| formula | symmetry | system | method | remark | IP [eV] | experimental value |
|---|---|---|---|---|---|---|
| trigonal ordered Cd0.5Hg0.5S(11-20) surface | P3m1, no. 156 | thickness t = 6.3 Å | HSE06@PBE | - | 6.6 | - |
| Sn2PtS3Se3 | - | neutral S-on-Sn antisite (next to 3 S and 3 Se) in a sheet, 27 atoms per supercell | HSE06@PBE | doubtful | 6.1 | - |
| rhombohedral Al2CTe(11-20) surface | R3m, no. 160 | thickness t = 9.0 Å | LDA | - | 4.4 | - |
| Mo2S2SeTe | Cm | sheet, 1 layer | HSE06@PBE | doubtful | 5.0 | - |
| trigonal InGaAlSb3(11-20) surface | P3m1, no. 156 | thickness t = 4.4 Å | LDA | - | 5.0 | - |
| monoclinic Bi2InSbTe6 | Pm, no. 6 | freestanding sheet, 2L | r2SCAN+rVV10 | doubtful | 5.1 | - |
| orthorhombic ordered Ga0.2Al0.8As(100) surface | Imm2, no. 44 | thickness t = 4.1 Å | HSE06@PBE | - | 6.0 | - |
| BN | - | C replacing N in a sheet, 1 of 16 replaced | HSE06 | - | 6.5 | - |
| WZ AlAs(10-10) surface | - | thickness t = 10.5 Å | r2SCAN+D3(BJ) | - | 5.6 | AlAs (F-43m): ionisation energy 6 eV |
| 2H-SiC(10-10) surface | P63mc, no. 186 | H-terminated 5.4 Å slab | HSE06@PBE | - | 5.7 | - |
| orthorhombic ordered Ge0.5Si0.5O2(100) surface | Cmmm, no. 65 | thickness t = 9.1 Å | PBEsol | - | 7.8 | - |
| trigonal Ge3SSeTe(11-20) surface | P3m1, no. 156 | thickness t = 7.9 Å | LDA | - | 5.0 | - |
| InAl3As4 | Cm | (010) surface, 4.1 Å film | PBE | - | 5.4 | - |
| 1T-HfS2 | P-3m1 | sheet, 3 layers | LDA | - | 6.5 | - |
| ordered MoSe0.5S1.5 | - | freestanding sheet | PBEsol | - | 5.7 | - |
| hexagonal ordered MgS0.25Se0.75(11-20) surface | P-6m2, no. 187 | thickness t = 6.7 Å | r2SCAN | - | 5.8 | - |